Computed values

Calculations on interstitial H near the interface of SiO2 on Si0.75Ge0.25(001) strained to Si (6.8 Å into the Si0.75Ge0.25 from interface 2, bonded to 1 Ge + 1 Si at charge +1, bonded to 1 Si at charge -1) with HSE06 hybrid DFT (remark: one site in one model; shallow levels aren't counted; its depth differs with its charge) yield a q(EF = E_VBM), Si0.75Ge0.25 of 1 e and a lowest-energy charge state with the Fermi level at the Si0.75Ge0.25 CBM of -1 e.
With r2SCAN meta-GGA, we obtain for an O vacancy with added H near the interface of HfO2/SiO2 on Si0.75Ge0.25(001) strained to Si (0.1 Å inside the amorphous SiO2 layer, measured from interface 1 with the upper (001) face of Si0.75Ge0.25) (remark: one site in one model; shallow levels aren't counted) a q(EF = E_VBM), Si0.75Ge0.25 of 1 e and a lowest-energy charge state with the Fermi level at the Si0.75Ge0.25 CBM of -1 e.
With HISS, we obtain for a near-interface Si vacancy in a pseudomorphic Si0.75Ge0.25/Si(001) heterostructure (3.4 Å on the Si side of interface 1, site bonded to 4 Si atoms) (remark: one site in one model; shallow levels aren't counted; a nearby site is lower; a lower state of another sort isn't counted) a q(EF = E_VBM), Si0.75Ge0.25 of 1 e and a lowest-energy charge state with the Fermi level at the Si0.75Ge0.25 CBM of -2 e.